Simulation summary

r²SCAN+U run on ScCrV2O6 (Ibca, No. 73) finished: calculated band gap = 1.2 eV
r2SCAN run on HfPt3 (P6_3/mmc, No. 194) finished: density = 19.70 g/cm³, energy above competing phases = 31 meV/atom, cohesive energy = 6.97 eV/atom, states at Fermi level = 0.15 per eV per atom